At the vdW-DF2 level, a sheet of GeCr2SiTe6 in R3 (4-layer stack) shows a largest spin moment on one atom of 3.297 μB.
At the revPBE level, Mg3NiF8 in P2/m shows a largest spin moment on one atom of 1.710 μB.